Calculations on Na3Cu3P2Se4S4 [P1] with PBEsol+D3 (remark: doubtful: it includes the strain energy of another functional's geometry) yield an E_mix (ref. Na3Cu3P2S8 and Na3Cu3P2Se8, both P1) of 0.930 meV/atom.